SrMg₃Ga₂ (space group Immm)
functional: r2SCAN
small-sphere absorption in water over the 400–700 nm range: 12 μm²/μm³
small-sphere absorption in water over the 700–1350 nm range: 4.7 μm²/μm³

Ag₂Au₄In₃ (space group C2/m)
functional: r2SCAN
small-sphere absorption in water over the 400–700 nm range: 13 μm²/μm³
small-sphere absorption in water over the 700–1350 nm range: 2.9 μm²/μm³

Y₃SiTe₂ (space group Immm)
functional: r2SCAN+rVV10
small-sphere absorption in water over the 400–700 nm range: 13 μm²/μm³
small-sphere absorption in water over the 700–1350 nm range: 9.0 μm²/μm³

Hf₃Ir₂PdAl₃ (space group P6̄2m)
functional: r2SCAN
small-sphere absorption in water over the 400–700 nm range: 12 μm²/μm³
small-sphere absorption in water over the 700–1350 nm range: 4.4 μm²/μm³